Simulation summary

With r2SCAN, we obtain for interstitial Zr in amorphous W2N (geometry-optimized from the largest cavities, site average) (remark: this method missed its lab check; a learned potential made the glass; an estimate, as the glass settled further at some sites; single hops understate the barrier to diffusion) an E_sol(TS) of the lowest-barrier hop, ref. bulk Zr of 0.81 eV. Calculations on interstitial Ag in amorphous Ta36Si14N50 (geometry-optimized from the largest cavities, site average) with RPBE on r²SCAN geometries (remark: the same calculation in r2SCAN missed its lab check; a learned potential made the glass; other atoms move most in some hops; some hops don't start from their lowest state; the glass settled further at some sites; an estimate, as the glass settled further at some sites; single hops understate the barrier to diffusion) yield an E_sol(TS) of the lowest-barrier hop, ref. bulk Ag of 3.09 eV. With r2SCAN, we obtain for an extra Mg atom in amorphous Ru50Zr50 (relaxed from the largest voids, mean over sites) (remark: not checked against measurements; a learned potential made the glass; some hops end in hardly any well) an E_sol(TS) of the lowest-barrier hop, ref. bulk Mg of 1.73 eV. Calculations on interstitial Zn in amorphous Ru72B28 (geometry-optimized from the largest cavities, site average) with PBEsol on r²SCAN geometries (remark: not checked against measurements; a learned potential made the glass; some hops end in hardly any well) yield an E_sol(TS) of the lowest-barrier hop, ref. bulk Zn of 2.33 eV. With r2SCAN, we obtain for interstitial Zn in amorphous Ru70Ta30 (geometry-optimized from the largest cavities, site average) (remark: not checked against measurements; a learned potential made the glass; some hops end in hardly any well; other atoms move most in some hops) an E_sol(TS) of the lowest-barrier hop, ref. bulk Zn of 1.50 eV. With RPBE on r²SCAN geometries, we obtain for interstitial La in amorphous MoN (geometry-optimized from the largest cavities, site average) (remark: the same calculation in r2SCAN missed its lab check; a learned potential made the glass; an estimate, as the glass settled further at some sites; some hops end in hardly any well; single hops understate the barrier to diffusion) an E_sol(TS) of the lowest-barrier hop, ref. bulk La of 0.84 eV. Calculations on interstitial Si in amorphous Ta36Si14N50 (geometry-optimized from the largest cavities, site average) with PBEsol on r²SCAN geometries (remark: the same calculation in r2SCAN missed its lab check; a learned potential made the glass; some hops don't start from their lowest state; the glass settled further at some sites; an estimate, as the glass settled further at some sites; single hops understate the barrier to diffusion) yield an E_sol(TS) of the lowest-barrier hop, ref. bulk Si of 1.40 eV. With RPBE on r²SCAN geometries, we obtain for interstitial Pt in amorphous TaN (geometry-optimized from the largest cavities, site average) (remark: the same calculation in r2SCAN missed its lab check; a learned potential made the glass; other atoms move most in some hops; an estimate, as the glass settled further at some sites; single hops understate the barrier to diffusion) an E_sol(TS) of the lowest-barrier hop, ref. bulk Pt of 2.52 eV.